A Si atom (in a molecule with no bond to the surface; bonded to 3 O and C) of intact adsorbed SiPh(OMe)3 on amorphous SiO2 with 4.1 OH groups/nm² (adsorbed at an areal density of 0.69/nm²) was studied in r²SCAN+rVV10 (remark: one small patch, and a learned potential made the glass; the surface is metastable, as it has a lower form), where its minimum Si–O bond length equals 1.62 Å, its longest Si-O bond distance equals 1.65 Å, its bond distance R(Si–C) equals 1.83 Å and its z coordinate relative to the highest non-hydrogen atom of the slab without adsorbate equals 1.0 Å.